First-principles data

Q: What does HSE06 give for V_O defect in the interface region of GeO2 on Ge(111) (2.3 Å from interface 1 in a-GeO2, coordinated by 2 Ge) (remark: one site in one model; one charge is only metastable; this method missed its lab check)?
A: The transition level above valence band of amorphous GeO2 (+2/0) is 2.68 eV, the transition level below conduction band of amorphous GeO2 (+2/0) is 2.51 eV, the transition level above valence band of Ge (+1/0) is -0.91 eV, the transition level below conduction band of Ge (+1/0) is 1.57 eV, the transition level above valence band of amorphous GeO2 (+1/0) is 2.46 eV and the transition level below conduction band of amorphous GeO2 (+1/0) is 2.73 eV.